- BaEu<sub>2</sub>SiO<sub>5</sub> (I4/mcm, No. 140): PBE net magnetization 1.56 Bohr magnetons per atom
- wurtzite-stannite Cu<sub>2</sub>MnGeS<sub>4</sub>: r²SCAN+rVV10 net magnetization 0.00 Bohr magnetons per atom
- MnBr<sub>3</sub> (R-3c, No. 167): r²SCAN+U net magnetization 1.00 Bohr magnetons per atom
- BaNiSe<sub>2</sub> (P4/nmm, No. 129): r2SCAN net magnetization 0.00 Bohr magnetons per atom
- elpasolite Cs2LiYCl6 (Fm-3m): PBE0 net magnetization 0.00 Bohr magnetons per atom
- CuCrCl<sub>4</sub> (P4/mmm, No. 123): r2SCAN net magnetization 0.00 Bohr magnetons per atom
- CaMg<sub>2</sub>Cu<sub>3</sub>As<sub>3</sub> (R3m, No. 160): HSE06 net magnetization 0.00 Bohr magnetons per atom
- LaCd<sub>3</sub>Bi<sub>3</sub> (R-3, No. 148): r2SCAN net magnetization 0.00 Bohr magnetons per atom
- Sr<sub>2</sub>MgF<sub>6</sub> (P-3m1, No. 164): HSE06 net magnetization 0.00 Bohr magnetons per atom
- LiU<sub>6</sub>Be<sub>2</sub> (P6/mmm, No. 191): r2SCAN net magnetization 0.00 Bohr magnetons per atom
- CaY2S4 (Fd-3m): r2SCAN net magnetization 0.00 Bohr magnetons per atom
- BaTcSi (P4/nmm, No. 129): PBE net magnetization 0.00 Bohr magnetons per atom